triclinic Te₃SeO₈(001) on cubic Ge(110), fit 2
functional: r²SCAN+rVV10
work of separation per unit area: 0.467 J/m2
shortest film–substrate distance: 1.93 angstrom
interface dipole Δ: -0.951 eV

1L-W₀.₅Mo₀.₅Se₂/1L-PbI₂
functional: HSE06 with r²SCAN's spin-orbit shift
calculated energy gap of PbI₂: 2.54 eV
calculated energy gap of W0.5Mo0.5Se2: 1.76 eV

cubic LaPd₃(111) on cubic Au(111), fit 2
functional: r²SCAN+rVV10
work of separation per unit area: 2.57 J/m2
shortest film–substrate distance: 2.67 angstrom
contact potential difference (CPD): -1.53 eV

tetragonal MoSi₂(001) on rhombohedral BaTiF₆(101̄0)
functional: r²SCAN+rVV10
remark: this method failed a lab check: work of separation
work of separation per unit area: 0.321 J/m2

cubic Ag(100) on trigonal La₂O₂S(0001)
functional: r²SCAN+rVV10
shortest film–substrate distance: 2.38 angstrom
interface dipole Δ: 1.02 eV

PtTe2 on BiITe
functional: HSE06 with r²SCAN's spin-orbit shift
remark: unreliable, as it has next to no gap
calculated energy gap of BiITe: 1.17 eV
calculated energy gap of PtTe₂: 0.646 eV

cubic GaP(110) on a cubic ThO₂(110) substrate
functional: r²SCAN+rVV10 with HSE06 band edges
valence-band offset (GaP minus ThO₂): 2.91 eV
conduction-band offset (GaP minus ThO₂): -0.908 eV

Fm-3m Ag(111) on P63/mmc WS2(0001), fit 2
functional: r²SCAN+rVV10 with HSE06 band edges
remark: this method failed a lab check: a barrier's change between two metals on one substrate
Schottky barrier Φ_n: 0.408 eV
Schottky barrier Φ_p: 1.10 eV

Pd(110) contact to SnS monolayer
functional: r²SCAN+rVV10 with HSE06 band edges
remark: the sheet didn't stay whole; this method failed a lab check: a barrier's change between two contacts, against spectra
Schottky barrier Φ_n: 0.909 eV
Schottky barrier Φ_p: 1.23 eV

ZnS₀.₂₅Se₀.₆₂₅Te₀.₁₂₅/Mg₀.₆₈₇₅Hg₀.₃₁₂₅S grown on GaAs(001)
functional: HSE06 + SOC
conduction-band offset (Mg0.6875Hg0.3125S minus ZnS0.25Se0.625Te0.125): -0.498 eV
valence-band offset (ZnS0.25Se0.625Te0.125 minus Mg0.6875Hg0.3125S): 0.932 eV
calculated energy gap of ZnS₀.₂₅Se₀.₆₂₅Te₀.₁₂₅: 2.16 eV
calculated energy gap of Mg0.6875Hg0.3125S: 2.59 eV

hexagonal VB₂(101̄2) on monoclinic YTaO₄(111̄), fit 2
functional: r²SCAN+rVV10
shortest film–substrate distance: 1.80 angstrom
interface dipole Δ: -0.257 eV

Im-3m Cr(110) on Fm-3m Cu(110)
functional: r²SCAN+rVV10
work of separation per unit area: 3.65 J/m2
shortest film–substrate distance: 2.39 angstrom
contact potential difference (CPD): 0.325 eV

tetragonal In(001) on orthorhombic Ru₂Si(001)
functional: r²SCAN+rVV10
work of separation per unit area: 2.35 J/m2
shortest film–substrate distance: 2.58 angstrom
contact potential difference (CPD): -0.667 eV

tetragonal AlInAs₂(100) [zincblende (110)] on a cubic Lu₂Ti₂O₇(110) substrate
functional: r²SCAN+rVV10 with HSE06 band edges
valence-band offset (AlInAs₂ minus Lu₂Ti₂O₇): 1.99 eV
conduction-band offset (AlInAs₂ minus Lu₂Ti₂O₇): -0.880 eV

Ca2CdAs2 (space group Cm)
functional: HSE
valence-band N_v*K* at the HSE06 level: 0.8
HSE06 hole effective mass along the lightest direction: 0.25 m₀
largest eigenvalue of the HSE06 hole effective mass tensor: 0.72 m₀
smallest HSE06-calculated vertical energy distance from the hole band to the next band near the VB edge: 0.08 eV
assured N_v*K* for holes (HSE06): 0.8
assured valence-band density of states effective mass at the HSE06 level: 0.36 m₀

P-6m2 MoC(10-10) on Fd-3m ZnGa2O4(110)
functional: r²SCAN+rVV10 with HSE06 band edges
remark: this method failed a lab check: a barrier's change between two metals on one substrate
Schottky barrier Φ_n: 0.928 eV
Schottky barrier Φ_p: 3.49 eV